{"compound": "GaN(0001) with θ(OH) = 0.75 and θ(H2O) = 0.25 per top-layer Ga atom", "system": "reaction O-H* + InMe3 → O-InMe2* + CH4 (first ligand exchange), 1.05 nm² cell", "method": "r2SCAN+rVV10", "remark": "this method missed its lab check on barriers; other bonds change too; the polar slab has an unscreened field", "activation barrier from the adsorbed state [eV]": 0.27, "saddle-point energy relative to the separated reactants [eV]": -0.71, "E_b,rev referenced to the adsorbed products [eV]": 1.67, "maximum uphill energy along the full pathway through desorption, from any state to any later one [eV]": 0.27}
{"compound": "hydroxylated α-cristobalite SiO2(101) with 4.9 single silanols per nm²", "system": "reaction O-Ni(EtCp)* + H2O → O-Ni(OH)* + EtCpH (co-reactant's ligand exchange; following O-H* + Ni(EtCp)2 → O-Ni(EtCp)* + EtCpH; the grafted Ni is bonded to one O and one OH of the surface), 1.63 nm² cell", "method": "ωB97M-V//r2SCAN+rVV10", "remark": "r2SCAN+rVV10 missed its lab check on barriers; a lower path may exist", "activation barrier from the adsorbed state [eV]": 1.36, "saddle-point energy relative to the separated reactants [eV]": 0.59, "E_b,rev referenced to the adsorbed products [eV]": 0.53, "maximum uphill energy along the full pathway through desorption, from any state to any later one [eV]": 1.64}
{"compound": "H-terminated Si(111)", "system": "reaction Ga(CH3)3(g) + H* → Ga(CH3)2* + CH4(g) (exchange with a surface group; the two bonds swap partners) at a surface Si atom, 1.15 nm² cell", "method": "ωB97M-V//r2SCAN+rVV10 with a CCSD(T) cluster correction", "remark": "not checked against measurements", "activation barrier from the adsorbed state [eV]": 1.37, "saddle-point energy relative to the separated reactants [eV]": 0.95, "E_b,rev referenced to the adsorbed products [eV]": 2.04, "maximum uphill energy along the full pathway through desorption, from any state to any later one [eV]": 1.37}
{"compound": "AlN(0001), with three F for every four top Al atoms", "system": "etch step *AlF + HF(g) → *AlF-F + H (on 1 N) (HF splitting its H-F bond), at a site with one Al that starts bonded to F at 1.67, N at 1.91, N at 1.93 and N at 1.93 Å, 1.00 nm² cell", "method": "HSE06-D3(BJ)//r2SCAN+rVV10", "remark": "not checked against measurements; a higher saddle may lie on the way; the polar slab has an unscreened field; the saddle covers only a later part of the step", "energy barrier from the adsorbed reactants to the transition state [eV]": 1.29, "relative TS energy (separated reactants = 0) [eV]": -0.10}